vertical heterostructure of one SnS₂ monolayer on one polar α-In₂Se₃-type Ga₂S₃ monolayer, cells: 1×1 on 1×1, strained to fit: polar layer, polar-layer dipole: from away (initial) to toward SnS₂ (final) by HSE06 on r²SCAN+rVV10 geometries (remark: not checked against measurements) -> variation of the valence band offset (VBO), taken as the edge of SnS₂ minus that of the polar layer -1.601 eV, shift of the SnS₂ conduction band minimum relative to that of the polar layer -1.729 eV, variation of the average electric potential at the SnS₂ atomic positions, measured from the corresponding polar-layer average 1.576 V